DFT results

At the PET-OMat-S (machine-learned potential) level, Pd7SeTe8 (Cm) (distant pair) (remark: doubtful: the cell, or its vacuum, may be too small for this result) shows a pair interaction energy (negative = attractive) of 0.011 eV.
At the r²SCAN level, Sc4In2Al2ON7 (Cm) (middle pair) (remark: doubtful) shows a pair interaction energy (negative = attractive) of 0.307 eV.
According to HSE12s, Ir11PdTa4 (Ama2) (distant pair) (remark: doubtful: it includes the strain energy of another functional's geometry) has a pair interaction energy (negative = attractive) of 0.004 eV.
According to r²SCAN+SOC, N9W8Zn (R3m) (distant pair) (remark: doubtful: it includes the strain energy of another functional's geometry) has a pair interaction energy (negative = attractive) of 0.147 eV.
At the PET-OMat-S (machine-learned potential) level, CoFe8Ni2Pt5 (P-1) (distant pair) (remark: doubtful: the cell, or its vacuum, may be too small for this result) shows a pair interaction energy (negative = attractive) of 0.000 eV.
According to PBEsol, Ir4P11Sn (P1) (middle impurity pair) (remark: doubtful) has a pair interaction energy (negative = attractive) of -0.239 eV.
At the PET-OMAD-S (machine-learned potential) level, N5PSr4Ta2 (C2/c) (distant pair) shows a pair interaction energy (negative = attractive) of -0.419 eV.
According to r²SCAN+rVV10, Bi2Fe4SO8 (Pm) (middle pair) (remark: not the ground state; doubtful: it includes the strain energy of another functional's geometry) has a pair interaction energy (negative = attractive) of -0.872 eV.
According to rev-vdW-DF2, WTiMo2Se7S (P1) (close pair) (remark: doubtful: it includes the strain energy of another functional's geometry) has a pair interaction energy (negative = attractive) of 0.028 eV.
At the PBEsol level, Cd9SSe3Te5 (P31m) (middle impurity pair) shows a pair interaction energy (negative = attractive) of -0.066 eV.
At the r²SCAN+D4 level, Ag2BC11F10 (Cm) (close pair) (remark: doubtful: the reference from which the result counts may be unsound) shows a pair interaction energy (negative = attractive) of -2.040 eV.
According to TM, Al3B4CGaN7 (P1) (near configuration) (remark: doubtful: it includes the strain energy of another functional's geometry) has a pair interaction energy (negative = attractive) of -3.896 eV.
At the PBEsol level, NNa6Np2O7 (Cm) (middle impurity pair) (remark: doubtful: the reference from which the result counts may be unsound) shows a pair interaction energy (negative = attractive) of 0.136 eV.
According to HSE06, GaIn3La3Zn8 (P1) (near configuration) (remark: doubtful: it includes the strain energy of another functional's geometry) has a pair interaction energy (negative = attractive) of 0.048 eV.
At the TM level, CoCr7Mo2Sc2 (Pm) (distant pair) (remark: doubtful: it includes the strain energy of another functional's geometry) shows a pair interaction energy (negative = attractive) of -0.123 eV.
According to HSEsol, MoSe8Ti5 (Pm) (middle impurity pair) (remark: doubtful: it includes the strain energy of another functional's geometry) has a pair interaction energy (negative = attractive) of -0.055 eV.